Simulation summary

According to r2SCAN+rVV10, Ge$_3$Ir$_2$Se$_3$ (R-3) has a greatest mass of either carrier in any direction of 0.53 mₑ.
At the r2SCAN+rVV10 level, PtSnS (Pca2$_1$) shows a greatest mass of either carrier in any direction of 0.76 mₑ.